Computed values

* monoclinic ordered Zr0.25Ti0.75Si0.75Ge0.25 (space group Pm), +1.8% shear strain between [100] and [010]: LAK density of states within about 0.2 eV of the Fermi level 0.346 states/eV per atom
* C11b NbSi2: PET-OMat-S (machine-learned potential) elastic Debye temperature 573.2 K [experimental value: NbSi2 (P6222): Debye temperature 579 K (calorimetric, low-temperature specific heat)]